Computed values

| compound | case | theory | remark | result |
|---|---|---|---|---|
| Hf₀.₅Zr₀.₅O₂:Tm (Pca2₁, 6.25% cation-site substitution, 1.56% of O sites vacant for charge balance) | no applied stress, random alloy modelled by one Hf₁₅Zr₁₅Tm₂O₆₃ SQS, single-domain, axis convention: 1 the longest axis, 3 parallel to P on the fluorite-referenced branch | GGA-PBEsol | not checked against measurements | C11 363 GPa; C22 373 GPa; C33 369 GPa; C23 127 GPa; C13 117 GPa; C12 148 GPa |
| Hf₀.₇₅Zr₀.₂₅O₂:Gd (Pca2₁, 6.25% cation-site substitution, 1.56% of O sites vacant for charge balance) | no applied stress, random alloy modelled by one Hf₂₃Zr₇Gd₂O₆₃ SQS, single-domain, axis convention: 1 the longest axis, 3 parallel to P on the fluorite-referenced branch | HSE | not checked against measurements | C11 351 GPa; C22 395 GPa; C33 392 GPa; C23 128 GPa; C13 105 GPa; C12 137 GPa |
| cation-codoped polar orthorhombic HfO₂ containing Y (3.12% of cation sites) and V (3.12% of cation sites) | no applied stress, random alloy modelled by one Hf₃₀YVO₆₄ SQS, single-domain, axis convention: 1 the longest axis, 3 parallel to P on the fluorite-referenced branch | DFT-LDA | not checked against measurements | C11 317 GPa; C22 371 GPa; C33 360 GPa; C23 106 GPa; C13 77 GPa; C12 108 GPa |
| Pca2_1 Hf₀.₅Zr₀.₅O₂:Sr with 3.12% Sr on the cation sublattice and 1.56% compensating plus 1.56% uncompensated V_O on the O sublattice | no applied stress, random alloy modelled by one Zr₁₆Hf₁₅SrO₆₂ SQS, single-domain, axis convention: 1 the longest axis, 3 parallel to P on the fluorite-referenced branch | GGA-PBEsol | not checked against measurements | C11 347 GPa; C22 370 GPa; C33 365 GPa; C23 128 GPa; C13 115 GPa; C12 142 GPa |
| cation-codoped polar orthorhombic Hf₀.₅Zr₀.₅O₂ containing Sc (9.38% of cation sites) and V (9.38% of cation sites) | no applied stress, random alloy modelled by one Hf₁₃Zr₁₃Sc₃V₃O₆₄ SQS, single-domain, axis convention: 1 the longest axis, 3 parallel to P on the fluorite-referenced branch | DFT-LDA | not checked against measurements | C11 302 GPa; C22 343 GPa; C33 338 GPa; C23 109 GPa; C13 80 GPa; C12 103 GPa |
| HfO₂:Ag (Pca2₁, 6.25% cation-site substitution, 4.69% of O sites vacant for charge balance) | no applied stress, random alloy modelled by one Hf₃₀Ag₂O₆₁ SQS, single-domain, axis convention: 1 the longest axis, 3 parallel to P on the fluorite-referenced branch | DFT-LDA | not checked against measurements | C11 282 GPa; C22 372 GPa; C33 387 GPa; C23 135 GPa; C13 125 GPa; C12 151 GPa |
| polar orthorhombic (Pca21) ZrO2 with Al on 3.12% of the cation sites and H on 1.56% of the anion sites | stress-free, one quasi-random Zr31AlO63H cell, single domain, axis 1 the long one and 3 along the polarization as counted from fluorite | HSE | not checked against measurements | C11 335 GPa; C22 393 GPa; C33 386 GPa; C23 128 GPa; C13 96 GPa; C12 128 GPa |
| cation-codoped polar orthorhombic Hf₀.₅Zr₀.₅O₂ containing Sr (3.12% of cation sites) and Ta (6.25% of cation sites) | no applied stress, random alloy modelled by one Zr₁₅Hf₁₄Ta₂SrO₆₄ SQS, single-domain, axis convention: 1 the longest axis, 3 parallel to P on the fluorite-referenced branch | GGA-PBEsol | not checked against measurements | C11 361 GPa; C22 374 GPa; C33 360 GPa; C23 126 GPa; C13 112 GPa; C12 145 GPa |
| polar orthorhombic (Pca21) Hf0.75Zr0.25O2 with Gd on 12.5% of the cation sites and compensating vacancies on 3.12% of the O sites | stress-free, one quasi-random Hf21Zr7Gd4O62 cell, single domain, axis 1 the long one and 3 along the polarization as counted from fluorite | GGA-PBEsol | not checked against measurements | C11 322 GPa; C22 363 GPa; C33 366 GPa; C23 129 GPa; C13 114 GPa; C12 141 GPa |
| HfO₂:Mg (Pca2₁, 6.25% cation-site substitution, 3.12% of O sites vacant for charge balance) | (001) film with ε_xx = ε_yy = -2% in the film plane, one quasirandom Hf₃₀Mg₂O₆₂ supercell, monodomain, index 1 for the long axis, index 3 for the polarization direction relative to fluorite | r²SCAN | not checked against measurements | C11 406 GPa; C22 408 GPa; C33 433 GPa; C23 152 GPa; C13 123 GPa; C12 187 GPa |
| Sr and Ge co-doped wurtzite AlN (25% and 25% of cation sites, respectively) | unstressed single-domain crystal, disorder represented by a single Al₂₄Sr₁₂Ge₁₂N₄₈ quasirandom cell | HSE | not checked against measurements | C11 237 GPa; C12 112 GPa; C13 86 GPa; C33 249 GPa; C44 72 GPa |
| cation-codoped polar orthorhombic HfO₂ containing Mg (3.12% of cation sites) and Nb (6.25% of cation sites) | no applied stress, random alloy modelled by one Hf₂₉Nb₂MgO₆₄ SQS, single-domain, axis convention: 1 the longest axis, 3 parallel to P on the fluorite-referenced branch | HSE | not checked against measurements | C11 352 GPa; C22 411 GPa; C33 405 GPa; C23 128 GPa; C13 95 GPa; C12 131 GPa |